[r²SCAN] Y4Ru3In in P4/mmm: lattice constant a = 4.878 Å, c-axis length = 7.131 Å
[r²SCAN] orthorhombic Pd3Ag13 intermetallic in Amm2, Zn_Pd (next to 11 Ag and 1 Pd), 1 of 6 replaced: lattice constant a = 8.152 Å, cell parameter along the b axis = 8.030 Å, c-axis length = 8.172 Å, mean distance between the dopant and its 12 nearest neighbours = 2.855 Å, relative variation of the volume per atom = -0.185 %
[r²SCAN] Ag11CuSn3Sb in Pmm2, Li substituting for Ag (site 6 of 6), 1 in 22: lattice constant a = 4.799 Å, cell parameter along the b axis = 11.89 Å, c-axis length = 5.195 Å, mean distance between the dopant and its 12 nearest neighbours = 2.977 Å, relative variation of the volume per atom = -0.416 %
[r²SCAN] ζ′-SnAu5, Re incorporated on the Sn sublattice, substitution level 1/4: lattice constant a = 5.081 Å, c-axis length = 14.51 Å, mean distance between the dopant and its 12 nearest neighbours = 2.867 Å, relative variation of the volume per atom = -1.982 %
[r²SCAN] monoclinic Ga6NP3As2 in Pm, Zn_Ga (site 5 of 6), 1 of 12 replaced: lattice constant a = 6.609 Å, cell parameter along the b axis = 3.757 Å, c-axis length = 9.347 Å, mean distance between the dopant and its 4 nearest neighbours = 2.348 Å, relative variation of the volume per atom = -0.159 %
[HSE06] rhombohedral magnesium cadmium zinc telluride MgCd2Zn4Te7 in R3m: lattice constant a = 4.455 Å, c-axis length = 76.86 Å
[rVV10] HfZrVS6 in P312: lattice constant a = 6.187 Å, c-axis length = 5.766 Å, ρ_calc = 4.457 g/cm^3, average nearest-neighbor distance = 2.465 Å, average layer-to-layer distance = 5.766 Å
[r²SCAN] hexagonal titanium(II) sulfide in P63/mmc, Li_Ti, 1 of 18 replaced: lattice constant a = 3.305 Å, c-axis length = 6.331 Å, mean distance between the dopant and its 6 nearest neighbours = 2.494 Å, relative variation of the volume per atom = 0.961 %
[PBEsol] cubic NbFeCoGa intermetallic in F-43m: lattice constant a = 5.860 Å, ρ_calc = 9.157 g/cm^3, average nearest-neighbor distance = 2.537 Å, avg. distance from Nb to its 8 NNs = 2.537 Å
[PBEsol] BaSrIn intermetallic, (110) film, thickness t ≈ 14 Å: lattice constant a = 5.759 Å, cell parameter along the b axis = 8.144 Å, average nearest-neighbor distance = 3.448 Å, thickness d from the bottommost to the topmost atom = 11.59 Å
[r²SCAN] orthorhombic tungsten molybdenum germanide WMo2Ge6 in Fmmm: lattice constant a = 4.697 Å, cell parameter along the b axis = 8.187 Å, c-axis length = 14.09 Å, ρ_calc = 9.947 g/cm^3, average nearest-neighbor distance = 2.665 Å, minimum distance between any two atoms = 2.651 Å
[PBEsol] rhombohedral Ga4InP2Sb3 in R3m: lattice constant a = 4.196 Å, c-axis length = 51.43 Å
[r²SCAN] GaB4P5 in Imm2: lattice constant a = 3.314 Å, cell parameter along the b axis = 16.74 Å, c-axis length = 4.737 Å
[HSE06] MgO in Fm-3m: lattice constant a = 4.199 Å, ρ_calc = 3.616 g/cm^3, average nearest-neighbor distance = 2.100 Å, avg. distance from O to its 6 NNs = 2.100 Å [experiment: a = 4.203 Å (face-centred cubic), density 3.6 g/cm³ (periclase, specific gravity)]
[r²SCAN] tetragonal perovskite strontium hafnate, Mg_Hf, 1 of 8 replaced: lattice constant a = 5.736 Å, c-axis length = 8.284 Å, mean distance between the dopant and its 6 nearest neighbours = 2.076 Å, relative variation of the volume per atom = -0.348 %
[r²SCAN] AgGaSSe in I212121, Cd substituting for Ag, 1 in 10: lattice constant a = 5.787 Å, cell parameter along the b axis = 5.979 Å, c-axis length = 10.85 Å, mean distance between the dopant and its 4 nearest neighbours = 2.634 Å, relative variation of the volume per atom = 1.610 %
[r²SCAN] monoclinic Y3Cu8Ga intermetallic in Cm: lattice constant a = 8.853 Å, cell parameter along the b axis = 5.114 Å, c-axis length = 8.900 Å
[r²SCAN] rhombohedral Ag2B2MnO6 in R-3, Ge_B, 1 of 8 replaced: lattice constant a = 4.867 Å, c-axis length = 17.41 Å, mean distance between the dopant and its 3 nearest neighbours = 1.806 Å, relative variation of the volume per atom = 2.608 %
[PBEsol] Sc2MnNi2 in C2/m, Fe substituting for Ni, 1 in 12: lattice constant a = 6.370 Å, cell parameter along the b axis = 7.687 Å, c-axis length = 3.975 Å, mean distance between the dopant and its 10 nearest neighbours = 2.597 Å, relative variation of the volume per atom = -0.348 %
[r²SCAN] tetragonal Ga2SiTe in I-42d, P_Si, 1 of 8 replaced: lattice constant a = 5.938 Å, c-axis length = 11.68 Å, mean distance between the dopant and its 4 nearest neighbours = 2.393 Å, relative variation of the volume per atom = -0.253 %
[r²SCAN] rhombohedral Al7InP2As6 in R3m, Ge_P (next to 3 Al and 1 In), 1 of 6 replaced: lattice constant a = 4.027 Å, c-axis length = 78.78 Å, mean distance between the dopant and its 4 nearest neighbours = 2.500 Å, relative variation of the volume per atom = 0.596 %
[r²SCAN] Y2Rh3Ge in R-3m, La substituting for Y, 1 in 8: lattice constant a = 5.591 Å, c-axis length = 11.85 Å, mean distance between the dopant and its 16 nearest neighbours = 3.202 Å, relative variation of the volume per atom = 0.946 %
[r²SCAN] orthorhombic GaIn4As2Sb3 in Imm2: lattice constant a = 4.452 Å, cell parameter along the b axis = 4.465 Å, c-axis length = 31.41 Å, ρ_calc = 5.554 g/cm^3, average nearest-neighbor distance = 2.693 Å, minimum distance between any two atoms = 2.572 Å
[r²SCAN] cubic strontium zirconium aluminum oxide Sr2ZrAlO6 in Fm-3m: lattice constant a = 7.931 Å
[r²SCAN] rhombohedral Hg2Cd3STe4 in R3m, Al_Hg (next to 4 Te), 1 of 8 replaced: lattice constant a = 4.551 Å, c-axis length = 55.46 Å, mean distance between the dopant and its 4 nearest neighbours = 2.659 Å, relative variation of the volume per atom = -0.329 %
[r²SCAN] hexagonal dihafnium sulfide in P63/mmc, Pd_Hf, Pd doping level: 6.25%: lattice constant a = 3.371 Å, c-axis length = 11.77 Å, mean distance between the dopant and its 3 nearest neighbours = 2.724 Å, relative variation of the volume per atom = -0.380 %
[PBEsol] CuIn in P4/mmm: lattice constant a = 3.012 Å, c-axis length = 3.686 Å, ρ_calc = 8.859 g/cm^3, average nearest-neighbor distance = 2.816 Å, avg. distance from Cu to its 12 NNs = 2.881 Å
[PBEsol] spinel VMg2O4, Sc_V, 1 of 4 replaced: lattice constant a = 8.391 Å, mean distance between the dopant and its 4 nearest neighbours = 1.976 Å, relative variation of the volume per atom = 2.311 %
[r²SCAN] trigonal barium indium vanadium fluoride BaInVF6 in P3m1: lattice constant a = 5.804 Å, c-axis length = 4.625 Å
[r²SCAN] Sr2AgAuO4 in C2/m, Na substituting for Sr, 1 in 6: lattice constant a = 7.217 Å, c-axis length = 3.617 Å, mean distance between the dopant and its 6 nearest neighbours = 2.553 Å, relative variation of the volume per atom = -2.281 %
[r²SCAN] NaAgO in Cmme, Mg substituting for Ag, 1 in 8: lattice constant a = 5.632 Å, cell parameter along the b axis = 6.092 Å, c-axis length = 5.385 Å, mean distance between the dopant and its 2 nearest neighbours = 1.932 Å, relative variation of the volume per atom = 0.794 %
[r²SCAN] γ2-Mn5Al8 in R3m, Cr substituting for Al (next to 9 Al and 3 Mn), 1 in 16 (remark: doubtful): lattice constant a = 12.84 Å, c-axis length = 7.825 Å, mean distance between the dopant and its 12 nearest neighbours = 2.622 Å, relative variation of the volume per atom = 0.013 %